First-principles data

Within r²SCAN+U, FeMn₂O₂₄P₆V₃ [P1] is found to have a C45 of -4.0 GPa, a C46 of 0.6 GPa and a C56 of 3.4 GPa. Within DFT-r2SCAN, Mg₂Sb [I4/mmm] is found to have a C11 of 83.2 GPa, a C12 of 23.4 GPa, a C13 of 38.9 GPa, a C33 of 89.6 GPa, a C44 of 14.0 GPa and a C66 of 32.2 GPa. Within r²SCAN+rVV10, Se₂Ta [Pm] is found to have a C46 of 3.0 GPa. Within r²SCAN+rVV10, C₉H₁₁ClN₂O [P1̄] is found to have a C24 of -1.9 GPa, a C25 of -0.3 GPa, a C26 of 0.0 GPa, a C34 of 0.9 GPa, a C35 of 0.8 GPa and a C36 of 0.2 GPa. PdPt3Si4 [Pm] was studied in DFT-r2SCAN, where its C44 equals 85.5 GPa, its C55 equals 102 GPa, its C66 equals 62.5 GPa, its C15 equals -1.1 GPa, its C25 equals -2.8 GPa and its C35 equals -1.0 GPa. Within DFT-r2SCAN, Mg₅Pd₂Sc₄ [P2/m] is found to have a C44 of 28.9 GPa, a C55 of 26.2 GPa, a C66 of 11.3 GPa, a C15 of -3.9 GPa, a C25 of 5.1 GPa and a C35 of 6.1 GPa. Within r²SCAN+rVV10, NbRhS₄ [Pmn2₁] is found to have a C44 of 4.3 GPa, a C55 of 16.8 GPa and a C66 of 49.5 GPa. Within DFT-r2SCAN, Al₃CuLa₂Zn₄ [P4̄m2] is found to have a C11 of 148 GPa, a C12 of 27.6 GPa, a C13 of 60.4 GPa, a C33 of 115 GPa, a C44 of 50.4 GPa and a C66 of 39.2 GPa.